{"compound": "beta-Ga2O3", "system": "complex of N replacing O and Li in an interstitial position (N_{O}–Li_{i}), charge +1, spin 1/2, on the O site with 3 Ga at a mean 1.87 Å, about C1 symmetry, nucleus: Ga with 3 O at 1.83 to 1.86 Å and 1 N at 1.89 Å, 1.89 Å from the atom with the most spin", "method": "HSE06", "⁶⁹Ga nuclear quadrupole coupling eQV_zz/h [MHz]": 18.2, "EFG asymmetry (Vxx − Vyy)/Vzz": 0.20, "N↑ − N↓ in the atom's Voronoi cell [electrons]": -0.001, "s-orbital spin population in the atom's PAW sphere [electrons]": -0.007, "atomic p spin population ρp (PAW sphere) [electrons]": -0.010, "integrated d spin density inside the atomic PAW sphere [electrons]": 0.009}
{"compound": "GaN", "system": "complex of Be replacing Ga and Fe replacing Ga (Be_{Ga}–Fe_{Ga}), charge 0, spin 3, about C1 symmetry, nucleus: Ga with 4 N at 1.94 to 1.96 Å, 3.22 Å from the atom with the most spin", "method": "PBEsol on HSE06 geometries", "remark": "a state with opposed spins is lower; not HSE06's ground state; not a gapped ground state in this method", "⁶⁹Ga nuclear quadrupole coupling eQV_zz/h [MHz]": 1.87, "N↑ − N↓ in the atom's Voronoi cell [electrons]": 0.015}